{"formula": "zinc diselenide", "sg": "#164", "xc": "r2SCAN+D3(BJ)", "remark": "doubtful: it includes the strain energy of another functional's geometry", "energy difference ΔE vs. the pyrite-type (Pa-3) polymorph [meV atom⁻¹]": 296.4}